DFT results

According to r2SCAN, La5Zn2Sb (I4/mcm) has a Drude plasma frequency of 2.02 eV, a square root of the mean-square Fermi velocity of 2.50 ×10⁵ m/s, a ρλ of 32.7 ×10⁻¹⁶ Ω m², a plasma frequency along the direction where it is lowest of 1.79 eV, a maximum plasma energy ħω_p of 2.42 eV and a product of bulk resistivity and mean free path (ρ0λ) along the optimal axis of 25.3 ×10⁻¹⁶ Ω m².
At the r2SCAN level, CoAgAl2 (P4/mmm) shows a Drude plasma frequency of 5.64 eV, a square root of the mean-square Fermi velocity of 8.80 ×10⁵ m/s, a ρλ of 14.0 ×10⁻¹⁶ Ω m², a plasma frequency along the direction where it is lowest of 4.57 eV, a maximum plasma energy ħω_p of 6.11 eV and a product of bulk resistivity and mean free path (ρ0λ) along the optimal axis of 12.2 ×10⁻¹⁶ Ω m².
According to r2SCAN, VPdAsO (P4/nmm) has a Drude plasma frequency of 2.75 eV, a square root of the mean-square Fermi velocity of 2.57 ×10⁵ m/s, a ρλ of 17.6 ×10⁻¹⁶ Ω m², a plasma frequency along the direction where it is lowest of 1.35 eV, a maximum plasma energy ħω_p of 3.23 eV and a product of bulk resistivity and mean free path (ρ0λ) along the optimal axis of 12.9 ×10⁻¹⁶ Ω m².
At the r2SCAN level, Ba3Cu4Al2 (C2/m) shows a Drude plasma frequency of 2.98 eV, a square root of the mean-square Fermi velocity of 3.67 ×10⁵ m/s, a ρλ of 23.4 ×10⁻¹⁶ Ω m², a plasma frequency along the direction where it is lowest of 1.57 eV, a maximum plasma energy ħω_p of 4.38 eV and a product of bulk resistivity and mean free path (ρ0λ) along the optimal axis of 13.1 ×10⁻¹⁶ Ω m².
At the r2SCAN level, Ni5PdP2 (Immm) shows a Drude plasma frequency of 3.11 eV, a square root of the mean-square Fermi velocity of 2.70 ×10⁵ m/s, a ρλ of 16.2 ×10⁻¹⁶ Ω m², a plasma frequency along the direction where it is lowest of 2.71 eV, a maximum plasma energy ħω_p of 3.54 eV and a product of bulk resistivity and mean free path (ρ0λ) along the optimal axis of 14.7 ×10⁻¹⁶ Ω m².
At the r2SCAN level, NpBPO (Pmc21) shows a Drude plasma frequency of 0.60 eV, a square root of the mean-square Fermi velocity of 1.49 ×10⁵ m/s, a ρλ of 233 ×10⁻¹⁶ Ω m², a plasma frequency along the direction where it is lowest of 0.40 eV, a maximum plasma energy ħω_p of 0.80 eV and a product of bulk resistivity and mean free path (ρ0λ) along the optimal axis of 137 ×10⁻¹⁶ Ω m².
According to r2SCAN, Mg2Au8Sn (Immm) has a Drude plasma frequency of 5.73 eV, a square root of the mean-square Fermi velocity of 8.97 ×10⁵ m/s, a ρλ of 14.2 ×10⁻¹⁶ Ω m², a plasma frequency along the direction where it is lowest of 4.75 eV, a maximum plasma energy ħω_p of 6.21 eV and a product of bulk resistivity and mean free path (ρ0λ) along the optimal axis of 12.4 ×10⁻¹⁶ Ω m².
According to r2SCAN, Sc10Sn3As3 (P-62m) has a Drude plasma frequency of 1.78 eV, a square root of the mean-square Fermi velocity of 2.03 ×10⁵ m/s, a ρλ of 33.7 ×10⁻¹⁶ Ω m², a plasma frequency along the direction where it is lowest of 1.76 eV, a maximum plasma energy ħω_p of 1.83 eV and a product of bulk resistivity and mean free path (ρ0λ) along the optimal axis of 33.2 ×10⁻¹⁶ Ω m².
According to r2SCAN, Ca2Au5Ge2 (P4/mmm) has a Drude plasma frequency of 5.52 eV, a square root of the mean-square Fermi velocity of 9.71 ×10⁵ m/s, a ρλ of 16.2 ×10⁻¹⁶ Ω m², a plasma frequency along the direction where it is lowest of 5.32 eV, a maximum plasma energy ħω_p of 5.62 eV and a product of bulk resistivity and mean free path (ρ0λ) along the optimal axis of 15.5 ×10⁻¹⁶ Ω m².
According to r2SCAN, La11Ni4In9 (Cmmm) has a Drude plasma frequency of 2.16 eV, a square root of the mean-square Fermi velocity of 2.82 ×10⁵ m/s, a ρλ of 33.0 ×10⁻¹⁶ Ω m², a plasma frequency along the direction where it is lowest of 1.26 eV, a maximum plasma energy ħω_p of 3.08 eV and a product of bulk resistivity and mean free path (ρ0λ) along the optimal axis of 16.9 ×10⁻¹⁶ Ω m².
At the r2SCAN level, Y3Ni2Cu (P4/mmm) shows a Drude plasma frequency of 4.98 eV, a square root of the mean-square Fermi velocity of 5.32 ×10⁵ m/s, a ρλ of 10.9 ×10⁻¹⁶ Ω m², a plasma frequency along the direction where it is lowest of 4.20 eV, a maximum plasma energy ħω_p of 5.32 eV and a product of bulk resistivity and mean free path (ρ0λ) along the optimal axis of 9.67 ×10⁻¹⁶ Ω m².
According to r2SCAN, Sr2Pd6As (C2/m) has a Drude plasma frequency of 3.69 eV, a square root of the mean-square Fermi velocity of 4.44 ×10⁵ m/s, a ρλ of 17.5 ×10⁻¹⁶ Ω m², a plasma frequency along the direction where it is lowest of 3.20 eV, a maximum plasma energy ħω_p of 4.40 eV and a product of bulk resistivity and mean free path (ρ0λ) along the optimal axis of 12.7 ×10⁻¹⁶ Ω m².
At the r2SCAN level, Ba2Au3Sn5 (C2/c) shows a Drude plasma frequency of 3.17 eV, a square root of the mean-square Fermi velocity of 6.10 ×10⁵ m/s, a ρλ of 32.9 ×10⁻¹⁶ Ω m², a plasma frequency along the direction where it is lowest of 2.81 eV, a maximum plasma energy ħω_p of 3.38 eV and a product of bulk resistivity and mean free path (ρ0λ) along the optimal axis of 28.2 ×10⁻¹⁶ Ω m².
At the r2SCAN level, ErRh3B2 (P6/mmm) shows a Drude plasma frequency of 4.98 eV, a square root of the mean-square Fermi velocity of 5.94 ×10⁵ m/s, a ρλ of 12.5 ×10⁻¹⁶ Ω m², a plasma frequency along the direction where it is lowest of 2.87 eV, a maximum plasma energy ħω_p of 7.61 eV and a product of bulk resistivity and mean free path (ρ0λ) along the optimal axis of 5.72 ×10⁻¹⁶ Ω m².
At the r2SCAN level, PdPtZn4 (C2/m) shows a Drude plasma frequency of 7.59 eV, a square root of the mean-square Fermi velocity of 10.8 ×10⁵ m/s, a ρλ of 9.55 ×10⁻¹⁶ Ω m², a plasma frequency along the direction where it is lowest of 5.95 eV, a maximum plasma energy ħω_p of 8.48 eV and a product of bulk resistivity and mean free path (ρ0λ) along the optimal axis of 7.92 ×10⁻¹⁶ Ω m².
According to r2SCAN, Hf4SnPN2 (P-6m2) has a Drude plasma frequency of 4.61 eV, a square root of the mean-square Fermi velocity of 7.04 ×10⁵ m/s, a ρλ of 16.7 ×10⁻¹⁶ Ω m², a plasma frequency along the direction where it is lowest of 2.86 eV, a maximum plasma energy ħω_p of 5.27 eV and a product of bulk resistivity and mean free path (ρ0λ) along the optimal axis of 12.9 ×10⁻¹⁶ Ω m².
According to r2SCAN, Y2CmN3 (P-3m1) has a Drude plasma frequency of 1.16 eV, a square root of the mean-square Fermi velocity of 4.68 ×10⁵ m/s, a ρλ of 192 ×10⁻¹⁶ Ω m², a plasma frequency along the direction where it is lowest of 1.08 eV, a maximum plasma energy ħω_p of 1.19 eV and a product of bulk resistivity and mean free path (ρ0λ) along the optimal axis of 184 ×10⁻¹⁶ Ω m².
According to r2SCAN, BaPdGa3 (Cmcm) has a Drude plasma frequency of 3.94 eV, a square root of the mean-square Fermi velocity of 6.10 ×10⁵ m/s, a ρλ of 20.9 ×10⁻¹⁶ Ω m², a plasma frequency along the direction where it is lowest of 3.40 eV, a maximum plasma energy ħω_p of 4.21 eV and a product of bulk resistivity and mean free path (ρ0λ) along the optimal axis of 17.7 ×10⁻¹⁶ Ω m².
According to r2SCAN+rVV10, SrZn (P63/mmc) has a Drude plasma frequency of 3.44 eV, a square root of the mean-square Fermi velocity of 4.68 ×10⁵ m/s, a ρλ of 22.9 ×10⁻¹⁶ Ω m², a plasma frequency along the direction where it is lowest of 3.18 eV, a maximum plasma energy ħω_p of 3.91 eV and a product of bulk resistivity and mean free path (ρ0λ) along the optimal axis of 17.5 ×10⁻¹⁶ Ω m².
At the r2SCAN level, Y4Au5In (P4/mmm) shows a Drude plasma frequency of 4.55 eV, a square root of the mean-square Fermi velocity of 5.74 ×10⁵ m/s, a ρλ of 14.7 ×10⁻¹⁶ Ω m², a plasma frequency along the direction where it is lowest of 3.81 eV, a maximum plasma energy ħω_p of 4.88 eV and a product of bulk resistivity and mean free path (ρ0λ) along the optimal axis of 12.7 ×10⁻¹⁶ Ω m².
At the r2SCAN level, AgAu2Al2 (P4/mbm) shows a Drude plasma frequency of 6.40 eV, a square root of the mean-square Fermi velocity of 9.86 ×10⁵ m/s, a ρλ of 12.7 ×10⁻¹⁶ Ω m², a plasma frequency along the direction where it is lowest of 5.95 eV, a maximum plasma energy ħω_p of 7.23 eV and a product of bulk resistivity and mean free path (ρ0λ) along the optimal axis of 10.2 ×10⁻¹⁶ Ω m².
At the r2SCAN level, Y3SbS2 (P-3m1) shows a Drude plasma frequency of 3.41 eV, a square root of the mean-square Fermi velocity of 5.33 ×10⁵ m/s, a ρλ of 24.8 ×10⁻¹⁶ Ω m², a plasma frequency along the direction where it is lowest of 2.93 eV, a maximum plasma energy ħω_p of 3.63 eV and a product of bulk resistivity and mean free path (ρ0λ) along the optimal axis of 21.6 ×10⁻¹⁶ Ω m².
According to r2SCAN, BaAu4Bi (F-43m) has a Drude plasma frequency of 3.62 eV, a square root of the mean-square Fermi velocity of 6.36 ×10⁵ m/s and a ρλ of 24.4 ×10⁻¹⁶ Ω m².
At the r2SCAN level, Ti3NiAl3Si2 (P-62m) shows a Drude plasma frequency of 2.86 eV, a square root of the mean-square Fermi velocity of 2.69 ×10⁵ m/s, a ρλ of 18.0 ×10⁻¹⁶ Ω m², a plasma frequency along the direction where it is lowest of 2.45 eV, a maximum plasma energy ħω_p of 3.05 eV and a product of bulk resistivity and mean free path (ρ0λ) along the optimal axis of 17.4 ×10⁻¹⁶ Ω m².
At the r2SCAN level, MgRhPt2B (P4/mmm) shows a Drude plasma frequency of 1.23 eV, a square root of the mean-square Fermi velocity of 3.48 ×10⁵ m/s, a ρλ of 133 ×10⁻¹⁶ Ω m², a plasma frequency along the direction where it is lowest of 1.20 eV, a maximum plasma energy ħω_p of 1.28 eV and a product of bulk resistivity and mean free path (ρ0λ) along the optimal axis of 101 ×10⁻¹⁶ Ω m².
At the r2SCAN level, CaLaMg2 (P4/mmm) shows a Drude plasma frequency of 2.25 eV, a square root of the mean-square Fermi velocity of 3.29 ×10⁵ m/s, a ρλ of 34.8 ×10⁻¹⁶ Ω m², a plasma frequency along the direction where it is lowest of 1.84 eV, a maximum plasma energy ħω_p of 2.90 eV and a product of bulk resistivity and mean free path (ρ0λ) along the optimal axis of 23.1 ×10⁻¹⁶ Ω m².
At the r2SCAN level, Ca4Ir7As6 (Im-3m) shows a Drude plasma frequency of 2.07 eV, a square root of the mean-square Fermi velocity of 2.57 ×10⁵ m/s and a ρλ of 33.0 ×10⁻¹⁶ Ω m².
According to r2SCAN+rVV10, BiSnTe2 (Cmcm) has a Drude plasma frequency of 4.76 eV, a square root of the mean-square Fermi velocity of 8.36 ×10⁵ m/s, a ρλ of 19.4 ×10⁻¹⁶ Ω m², a plasma frequency along the direction where it is lowest of 4.56 eV, a maximum plasma energy ħω_p of 4.93 eV and a product of bulk resistivity and mean free path (ρ0λ) along the optimal axis of 17.6 ×10⁻¹⁶ Ω m².
According to r2SCAN, NbVSi2As2 (P4mm) has a Drude plasma frequency of 1.99 eV, a square root of the mean-square Fermi velocity of 3.48 ×10⁵ m/s, a ρλ of 47.5 ×10⁻¹⁶ Ω m², a plasma frequency along the direction where it is lowest of 1.93 eV, a maximum plasma energy ħω_p of 2.02 eV and a product of bulk resistivity and mean free path (ρ0λ) along the optimal axis of 45.2 ×10⁻¹⁶ Ω m².
At the r2SCAN level, AgAuZn (P63/mmc) shows a Drude plasma frequency of 8.59 eV, a square root of the mean-square Fermi velocity of 13.2 ×10⁵ m/s, a ρλ of 9.04 ×10⁻¹⁶ Ω m², a plasma frequency along the direction where it is lowest of 8.06 eV, a maximum plasma energy ħω_p of 8.84 eV and a product of bulk resistivity and mean free path (ρ0λ) along the optimal axis of 8.66 ×10⁻¹⁶ Ω m².
According to r2SCAN, Sc3Ni2Zn (P4/mmm) has a Drude plasma frequency of 4.93 eV, a square root of the mean-square Fermi velocity of 5.03 ×10⁵ m/s, a ρλ of 10.6 ×10⁻¹⁶ Ω m², a plasma frequency along the direction where it is lowest of 3.45 eV, a maximum plasma energy ħω_p of 5.53 eV and a product of bulk resistivity and mean free path (ρ0λ) along the optimal axis of 8.61 ×10⁻¹⁶ Ω m².
According to r2SCAN, Sc6CSb2 (Fm-3m) has a Drude plasma frequency of 2.40 eV, a square root of the mean-square Fermi velocity of 3.11 ×10⁵ m/s, a ρλ of 28.5 ×10⁻¹⁶ Ω m² and a spin polarization P of the electric current of -73 %.